When the Al_Si–Cr_i center in c-Si (charge +1, spin 2, about Cs symmetry, nucleus: Si with 3 Si at 2.35 to 2.37 Å, 1 Al at 2.55 Å and 1 Cr at 2.65 Å, 2.65 Å from the atom with the most spin, mean of 2 alike) is calculated with PBEsol on HSE06 geometries (remark: the isotropic part lacks core polarization), the Fermi-contact hyperfine coupling a for silicon-29 is 4.63 MHz and the ²⁹Si anisotropic HFCC A_aniso (A∥ = A_iso + 2A_aniso) is 1.97 MHz. We ran DD-PBE0 on HSE06 geometries on the N_i–N_i center in 4H-SiC (4H polytype, charge +1, spin 1/2, about C1 symmetry, nucleus: Si with 4 C at 1.85 to 1.90 Å, 2.77 Å from the atom with the most spin) (remark: this charge is never the stable one; the isotropic part lacks core polarization) and found that its Fermi-contact hyperfine coupling a for silicon-29 is -96.1 MHz and its ²⁹Si anisotropic HFCC A_aniso (A∥ = A_iso + 2A_aniso) is -14.0 MHz. When C on Si's site next to O on N's site in β-Si3N4 [P63/m] (charge -2, spin 1/2, on the N site with 3 Si at a mean 1.74 Å, about C1 symmetry, nucleus: Si with 4 N at 1.74 to 1.76 Å, 2.92 Å from the atom with the most spin) is calculated with PBEsol on HSE06 geometries (remark: the isotropic part lacks core polarization), the Fermi-contact hyperfine coupling a for silicon-29 is -37.7 MHz and the ²⁹Si anisotropic HFCC A_aniso (A∥ = A_iso + 2A_aniso) is -3.02 MHz.